Calculated properties

formula  symmetry  system  observed  functional  remark  result
Li2NbO3  #12  vanadium-on-Nb substitution, 1 out of 6  -  optB88-vdW  doubtful: it includes the strain energy of another functional's geometry  substitution energy 0.2 eV
LaYRu4  #216  Co-on-Ru substitution (CoRu), 1 out of 16  -  N12  doubtful  net spin moment of the cell 0.399 μB
TiVS3(010) surface  #11  9.7 Å thick film  -  WC  -  work function 4.8 eV
BaSrHgSn  #216  Si-on-Sn substitution (SiSn), 1 out of 8  -  r2SCAN+D3(BJ)-ATM  -  calculated widest gap near the Fermi level 0.265 eV; calculated gap between filled and empty levels 0.265 eV
ScNbSi(100) surface  #129  9.6 Å thick film  -  PET-OMat-S (machine-learned potential)  -  surface energy 1.9 J/m2
Pt4GeSi  P4/mmm  -  -  PBEsol  -  density of states within about 0.4 eV of the Fermi level 0.266 states/eV per atom
ZrCo4Cu  #216  Au-on-Cu substitution (AuCu), 1 out of 4  -  r2SCAN  -  density of states within about 0.4 eV of the Fermi level 0.928 states/eV per atom; spin polarisation near the Fermi level -56.55 %; net spin moment of the cell 22.98 μB; largest spin moment on one atom 1.723 μB
NbRu3(0001) surface  #194  4.3 Å thick film  -  HSE06  -  work function 4.5 eV
Ta3Cr  -  (110) film, about 9 Å thick, with Mo for the outermost Cr  -  HSE06  -  density of states within about 0.2 eV of the Fermi level 0.709 states/eV per atom
BaP2O4H4  #68  neutral Cu in an interstitial position (Cu_{i}), 44-atom supercell  -  MS-B86bl  -  net spin moment of the cell 0.999 μB; largest spin moment on one atom 0.258 μB
CdIn2SnAsP3  #8  -  -  PBEsol  -  bulk modulus 63 GPa
RbSnInCl6(11-20) surface  #149  7.0 Å thick film  -  MS1  doubtful: it includes the strain energy of another functional's geometry  surface energy 0.1 J/m2
Y2SiSe(10-10) surface  #166  3.5 Å thick film  -  HSE06  -  calculated band gap 0.0 eV
HfS2Cl2  -  two-dimensional structure  -  r2SCAN  -  ionization potential 6.4 eV
ordered Hf0.5Ti0.5N  #194  -  -  r2SCAN  -  lattice constant a 3.094 Å; lattice constant c 10.31 Å
HfMoCr4  #216  neutral Mo monovacancy (VMo), 24-atom supercell  -  PBEsol  -  density of states within about 0.4 eV of the Fermi level 0.959 states/eV per atom
Ag3Al4  #166  -  -  MACE-MPA-0 (machine-learned potential)  -  bulk modulus 84 GPa
Ba2YNbO6 (BYNO)  #225  (110) facet, 5.9 Å thick film  -  AM05  -  electron affinity 1.9 eV
Pt4Cu3Al3  P3m1  -  -  r2SCAN  -  density of states within about 0.4 eV of the Fermi level 0.330 states/eV per atom
La3Pd2CuIn3(10-10) surface  #189  6.6 Å thick film  -  SG4  -  work function 2.6 eV
AuFeF6  #2  -  -  HSE06  -  calculated band gap 2.3 eV
ordered Ga0.75Al0.25Sb  #6  neutral Sb monovacancy (VSb) (site 4 of 4), 32-atom supercell  -  LDA  -  calculated widest gap near the Fermi level 0.213 eV; calculated gap between filled and empty levels 0.000 eV
NiSn4  P4/nbm  (100) surface, 12.5 Å film  -  HSE06  -  density of states within about 0.2 eV of the Fermi level 0.421 states/eV per atom
HgMoNi2  P4/mmm  -  -  PBEsol  -  volume 14 Å³/atom
NaBH3  P-1  -  -  PET-OMAD-S (machine-learned potential)  -  lowest optical phonon at the zone centre (negative if imaginary) 111.6 cm⁻¹
Au3Sn2Ge2  #12  -  -  r2SCAN  -  lattice constant a 12.17 Å; lattice constant b 3.962 Å; lattice constant c 7.531 Å; density 10.57 g/cm³; mean distance to the nearest neighbour 2.644 Å; β of the conventional cell 122.6 °
TaWMoSe6  #8  -  -  r2SCAN  -  density of states within about 0.4 eV of the Fermi level 0.339 states/eV per atom
double perovskite Ba2NiOsO6  -  La-on-Ba substitution (LaBa), 1 out of 8  -  HSE06  -  net spin moment of the cell 17 μB; largest spin moment on one atom 1.757 μB; spin polarisation near the Fermi level 99.99 %
Mo15Si2Sb10  #12  two solute atoms far from each other  -  PBEsol  -  density of states within about 0.4 eV of the Fermi level 0.572 states/eV per atom; interaction energy of the pair (negative for attraction) -0.094 eV
Cs2PoI6  #225  -  -  BEEF-vdW  -  calculated widest gap near the Fermi level 1.679 eV; calculated gap between filled and empty levels 1.679 eV
cubic BaSnO3  Pm-3m  -  band gap = 2.99 eV (cubic perovskite, single crystal, 297 K, indirect, optical transmission)  optPBE-vdW  -  calculated widest gap near the Fermi level 0.892 eV; calculated gap between filled and empty levels 0.892 eV
Ti5Sn(100) surface  #65  6.0 Å thick film  -  r2SCAN  -  work function 3.9 eV